DFT results

* TiZrCN [P4/mmm], (110) surface, 6.7 Å film: DFT-r2SCAN mean distance to the nearest neighbour 2.157 Å, distance between the film's outermost nuclei 4.631 Å, shortest distance between two atoms 2.033 Å